At the r²SCAN level, SrP8N14 [No. 63] shows a rms displacement along one axis at 298 K (Sr) of 0.090 Å, a rms displacement along one axis at 298 K (P) of 0.055 Å and a rms displacement along one axis at 298 K (N) of 0.072 Å. According to r2SCAN+rVV10, CrSbS3 [No. 62] has a rms displacement along one axis at 298 K (Cr) of 0.081 Å, a rms displacement along one axis at 298 K (Sb) of 0.112 Å and a rms displacement along one axis at 298 K (S) of 0.091 Å. At the r²SCAN level, RbCrUO6(OH)·H2O [P21/c] shows a rms displacement along one axis at 298 K (Rb) of 0.183 Å, a rms displacement along one axis at 298 K (Cr) of 0.120 Å, a rms displacement along one axis at 298 K (U) of 0.115 Å, a rms displacement along one axis at 298 K (O) of 0.162 Å and a rms displacement along one axis at 298 K (H) of 0.214 Å. According to r²SCAN, K4IrO4 [No. 12] has a rms displacement along one axis at 298 K (K) of 0.131 Å, a rms displacement along one axis at 298 K (Ir) of 0.091 Å and a rms displacement along one axis at 298 K (O) of 0.132 Å. According to r²SCAN, CaYbH2Cl2 [No. 99] has a rms displacement along one axis at 298 K (Ca) of 0.098 Å, a rms displacement along one axis at 298 K (Yb) of 0.095 Å, a rms displacement along one axis at 298 K (H) of 0.149 Å and a rms displacement along one axis at 298 K (Cl) of 0.104 Å. According to r²SCAN, hexagonal PdTe has a rms displacement along one axis at 298 K (Pd) of 0.108 Å and a rms displacement along one axis at 298 K (Te) of 0.099 Å. At the r2SCAN+rVV10 level, BiGeTe3 [No. 12] shows a rms displacement along one axis at 298 K (Bi) of 0.126 Å, a rms displacement along one axis at 298 K (Ge) of 0.143 Å and a rms displacement along one axis at 298 K (Te) of 0.121 Å. According to r²SCAN, Tb2Co2I [No. 194] has a rms displacement along one axis at 298 K (Tb) of 0.093 Å, a rms displacement along one axis at 298 K (Co) of 0.095 Å and a rms displacement along one axis at 298 K (I) of 0.104 Å. According to r²SCAN, NbBO4 [No. 141] has a rms displacement along one axis at 298 K (Nb) of 0.045 Å, a rms displacement along one axis at 298 K (B) of 0.057 Å and a rms displacement along one axis at 298 K (O) of 0.063 Å. According to r²SCAN, langasite-type La3Ga5HfO14 has a rms displacement along one axis at 298 K (La) of 0.080 Å, a rms displacement along one axis at 298 K (Ga) of 0.077 Å, a rms displacement along one axis at 298 K (Hf) of 0.070 Å and a rms displacement along one axis at 298 K (O) of 0.100 Å. At the r²SCAN level, half-Heusler LiAlSi shows a rms displacement along one axis at 298 K (Li) of 0.117 Å, a rms displacement along one axis at 298 K (Al) of 0.082 Å and a rms displacement along one axis at 298 K (Si) of 0.078 Å. According to r2SCAN+rVV10, Tl6SBr4 [P4/mnc] has a rms displacement along one axis at 298 K (Tl) of 0.172 Å, a rms displacement along one axis at 298 K (S) of 0.133 Å and a rms displacement along one axis at 298 K (Br) of 0.172 Å. According to r²SCAN, DyAl3 [No. 166] has a rms displacement along one axis at 298 K (Dy) of 0.068 Å and a rms displacement along one axis at 298 K (Al) of 0.085 Å. At the r²SCAN level, LuCu2O4 [No. 15] shows a rms displacement along one axis at 298 K (Lu) of 0.062 Å, a rms displacement along one axis at 298 K (Cu) of 0.064 Å and a rms displacement along one axis at 298 K (O) of 0.073 Å. At the r²SCAN level, AgZnF6 [No. 163] shows a rms displacement along one axis at 298 K (Ag) of 0.082 Å, a rms displacement along one axis at 298 K (Zn) of 0.092 Å and a rms displacement along one axis at 298 K (F) of 0.119 Å. At the r2SCAN+rVV10 level, Ba3Sb2 [No. 164] shows a rms displacement along one axis at 298 K (Ba) of 0.138 Å and a rms displacement along one axis at 298 K (Sb) of 0.120 Å. According to r²SCAN, CaPd2P2 [I4/mmm] has a rms displacement along one axis at 298 K (Ca) of 0.091 Å, a rms displacement along one axis at 298 K (Pd) of 0.102 Å and a rms displacement along one axis at 298 K (P) of 0.081 Å. According to r2SCAN+U, columbite-type MnTa2O6 has a rms displacement along one axis at 298 K (Mn) of 0.079 Å, a rms displacement along one axis at 298 K (Ta) of 0.059 Å and a rms displacement along one axis at 298 K (O) of 0.078 Å. According to r²SCAN, CuAlTeS [No. 9] has a rms displacement along one axis at 298 K (Cu) of 0.123 Å, a rms displacement along one axis at 298 K (Al) of 0.096 Å, a rms displacement along one axis at 298 K (Te) of 0.092 Å and a rms displacement along one axis at 298 K (S) of 0.093 Å. At the r²SCAN level, CsGdP4O12 [No. 14] shows a rms displacement along one axis at 298 K (Cs) of 0.131 Å, a rms displacement along one axis at 298 K (Gd) of 0.072 Å, a rms displacement along one axis at 298 K (P) of 0.076 Å and a rms displacement along one axis at 298 K (O) of 0.101 Å. At the r²SCAN level, LiLuF4 [No. 88] shows a rms displacement along one axis at 298 K (Li) of 0.112 Å, a rms displacement along one axis at 298 K (Lu) of 0.074 Å and a rms displacement along one axis at 298 K (F) of 0.102 Å. According to r2SCAN+U, U3O8 [No. 63] has a rms displacement along one axis at 298 K (U) of 0.060 Å and a rms displacement along one axis at 298 K (O) of 0.110 Å. According to r2SCAN+rVV10, ordered Mg0.5Hg0.5Te [No. 122] has a rms displacement along one axis at 298 K (Mg) of 0.150 Å, a rms displacement along one axis at 298 K (Hg) of 0.190 Å and a rms displacement along one axis at 298 K (Te) of 0.141 Å. At the r2SCAN+rVV10 level, ZrMo2O8 [No. 12] shows a rms displacement along one axis at 298 K (Zr) of 0.105 Å, a rms displacement along one axis at 298 K (Mo) of 0.102 Å and a rms displacement along one axis at 298 K (O) of 0.130 Å. According to r²SCAN, PrPdZn [No. 189] has a rms displacement along one axis at 298 K (Pr) of 0.097 Å, a rms displacement along one axis at 298 K (Pd) of 0.109 Å and a rms displacement along one axis at 298 K (Zn) of 0.119 Å. According to r2SCAN+rVV10, BaGeSe3 [No. 64] has a rms displacement along one axis at 298 K (Ba) of 0.133 Å, a rms displacement along one axis at 298 K (Ge) of 0.110 Å and a rms displacement along one axis at 298 K (Se) of 0.125 Å. At the r2SCAN+rVV10 level, Ag2MgSiSe4 [No. 121] shows a rms displacement along one axis at 298 K (Ag) of 0.208 Å, a rms displacement along one axis at 298 K (Mg) of 0.146 Å, a rms displacement along one axis at 298 K (Si) of 0.110 Å and a rms displacement along one axis at 298 K (Se) of 0.141 Å. According to r²SCAN, Ba5(AsO4)3Cl [P63/m] has a rms displacement along one axis at 298 K (Ba) of 0.096 Å, a rms displacement along one axis at 298 K (As) of 0.083 Å, a rms displacement along one axis at 298 K (O) of 0.123 Å and a rms displacement along one axis at 298 K (Cl) of 0.120 Å. According to r²SCAN, Sc4SbN3 [No. 194] has a rms displacement along one axis at 298 K (Sc) of 0.060 Å, a rms displacement along one axis at 298 K (Sb) of 0.073 Å and a rms displacement along one axis at 298 K (N) of 0.065 Å. According to r²SCAN, rock-salt VN [No. 225] has a rms displacement along one axis at 298 K (V) of 0.063 Å and a rms displacement along one axis at 298 K (N) of 0.060 Å. According to r2SCAN+U, NiU2O6 [No. 150] has a rms displacement along one axis at 298 K (Ni) of 0.072 Å, a rms displacement along one axis at 298 K (U) of 0.060 Å and a rms displacement along one axis at 298 K (O) of 0.088 Å. According to r²SCAN, Y2MnScS6 [No. 14] has a rms displacement along one axis at 298 K (Y) of 0.098 Å, a rms displacement along one axis at 298 K (Mn) of 0.089 Å, a rms displacement along one axis at 298 K (Sc) of 0.089 Å and a rms displacement along one axis at 298 K (S) of 0.093 Å.